DFT results

r2SCAN gives TiPd8Al2 in Immm a Vzz(Ti) of 0.59 ×10²¹ V/m², an electric field gradient asymmetry η at the titanium nucleus of 0.05, a magnitude of CQ(Ti) of 3.50 MHz, a highest-frequency Ti NQR line of 0.750 MHz, a Vzz(Al) of 0.87 ×10²¹ V/m² and an electric field gradient asymmetry η at the aluminum nucleus of 0.59.

HSE06 predicts that Mg3CoO4 in Cmmm has a calculated band gap of 4.4 eV.